DFT results

Crystal & Symmetry & Case & measured & Theory & Remark & Result \\
\hline
Ta$_2$O$_5$ & No. 65 & - & Ta2O5 (phase not stated): band gap = 4.2 eV (300 K) & HSE06@PBE & - & calculated band gap 3.97 eV \\
Y$_6$AuCd & No. 200 & at 6 GPa & - & LDA (VWN) & - & average DOS within approximately ±0.2 eV of the Fermi level 1.505 states/eV per atom \\
TaRuAgCo & No. 47 & - & - & PBEsol & - & heat of formation 0.06 eV/atom \\
ordered Sn$_{0.25}$Ge$_{0.75}$Se & No. 2 & - & - & PBE & doubtful: it includes the strain energy of another functional's geometry & E − E(Pm ordering) -0.688 meV per atom \\